DFT results

Formula & Space group & Theory & Result \\
\hline
ScLuY$_2$O$_6$ & R3, no. 146 & GGA-PBE & mean electronic dielectric constant ε$_∞$ 4.266; directionally averaged long-wavelength refractive index 2.065; birefringence n$_∥$ − n$_⊥$ relative to the optic axis -0.061 \\
GaBAl2N4 & Pm & GGA-PBE & mean electronic dielectric constant ε$_∞$ 5.006; directionally averaged long-wavelength refractive index 2.237 \\